DFT results

compound; space group; theory; result
orthorhombic lanthanum yttrium oxide; Pnma; DFT-r2SCAN; "high-frequency dielectric constant 4.25; wavenumber of the softest optical phonon 64 cm⁻¹; maximum vibrational wavenumber 612 cm⁻¹"
MgCN2; R-3m; DFT-r2SCAN; high-frequency dielectric constant 3.22
TlLaCdSe₃; R3m; DFT-r2SCAN; "high-frequency dielectric constant 7.00; lowest optical phonon frequency at Γ 32 cm⁻¹; maximum vibrational wavenumber 215 cm⁻¹"
fresnoite (Ba₂TiSi₂O₈); -; DFT-r2SCAN; "high-frequency dielectric constant 3.16; lowest optical phonon frequency at Γ 45 cm⁻¹; max. Gamma-point phonon frequency (incl. LO/TO splitting) 1093 cm⁻¹; mean polar phonon frequency 78 cm⁻¹"
Li₂HF; P3m1; DFT-r2SCAN; "high-frequency dielectric constant 2.34; lowest optical phonon frequency at Γ 122 cm⁻¹; max. Gamma-point phonon frequency (incl. LO/TO splitting) 1146 cm⁻¹; mean polar phonon frequency 443 cm⁻¹"
Rb₂SrHfO₄; Pc; DFT-r2SCAN; "high-frequency dielectric constant 2.71; lowest optical phonon frequency at Γ 50 cm⁻¹; max. Gamma-point phonon frequency (incl. LO/TO splitting) 733 cm⁻¹"
CsNaPb₂Te₃; R3m; DFT-r2SCAN; "high-frequency dielectric constant 9.28; lowest optical phonon frequency at Γ 27 cm⁻¹; max. Gamma-point phonon frequency (incl. LO/TO splitting) 237 cm⁻¹"
K₂LiGaF₆; Fm3̄m; DFT-r2SCAN; "high-frequency dielectric constant 2.10; lowest optical phonon frequency at Γ 104 cm⁻¹; max. Gamma-point phonon frequency (incl. LO/TO splitting) 542 cm⁻¹"